DFT results

## gas-phase dissociative ionization e⁻ + Hf(NMe2)2(OiPr) → Hf(NMe2)2 + OiPr⁺ (rearranged) + 2 e⁻
PBE0-D3(BJ)//ωB97X-D3(BJ) results
remark: not checked against measurements
Eth (thermochemical, 0 K): 10.66 eV

## gas-phase ion-pair formation e⁻ + n-C3F7OCH3 → CF3CF2CF2OCH2⁺ + H⁻ + e⁻, parent molecule: heptafluoropropyl methyl ether
B2GP-PLYP-D3(BJ)//ωB97X-D3(BJ) results
remark: not checked against measurements
Eth (thermochemical, 0 K): 11.73 eV

## the gas-phase dissociative electron attachment e⁻ + AlH(NMe2) → AlH + NMe2⁻
PBE0-D3(BJ)//ωB97X-D3(BJ) results
remark: not checked against measurements
Eth (thermochemical, 0 K): 2.12 eV

## the gas-phase dissociative electron attachment e⁻ + c-C5F8 → C5F7 (SMILES F[C]1C(F)=C(F)C(F)(F)C1(F)F) + F⁻, parent molecule: octafluorocyclopentene
r²SCAN-D4//ωB97X-D3(BJ) results
remark: not checked against measurements
Eth (thermochemical, 0 K): 1.06 eV

## dissociative attachment (e + SiH → Si⁻ + H, gas phase)
B2GP-PLYP-D3(BJ)//ωB97X-D3(BJ) results
remark: not checked against measurements
Eth (thermochemical, 0 K): 1.73 eV

## gas-phase dissociative ionization e⁻ + RuEt(CO)2 → RuEt(CO)⁺ (rearranged) + CO + 2 e⁻
CCSD(T)//ωB97X-D3(BJ) results
remark: not checked against measurements; a ground state's spin is unsure
Eth (thermochemical, 0 K): 8.72 eV

## the gas-phase dissociative electron attachment e⁻ + CF3SF5 → SF5⁻ + CF3, parent molecule: trifluoromethylsulfur pentafluoride
B2GP-PLYP-D3(BJ)//ωB97X-D3(BJ) results
remark: not checked against measurements
Eth (thermochemical, 0 K): -1.42 eV

## gas-phase dissociative electron attachment e⁻ + SiH3(OMe) → SiH2(OMe) + H⁻
CCSD(T)//ωB97X-D3(BJ) results
remark: not checked against measurements
Eth (thermochemical, 0 K): 3.22 eV